Calculated properties

Crystal  Space group  Method  Electron-phonon coupling constant λ  Electrons' mean free path at 300 K [nm]
In2NiPd  Fm-3m, #225  r2SCAN  0.489  10.08
Ag7Al  Fm-3m, #225  r2SCAN  0.235  23.89